the reaction Co(tmeda)Cl2* → Co(tmeda)Cl* + Cl* on Si-terminated CoSi2(111), tmeda: tetramethylethylenediamine by rev-vdW-DF2 => Co-Cl bond length in the transition state (breaking bond) 3.03 Å, ν_imag of the transition state (magnitude, slab frozen) 52 cm-1, transition-state net Bader charge of the adsorbate -0.85 e, ZPE(TS) − ZPE(reactant state) -0.01 eV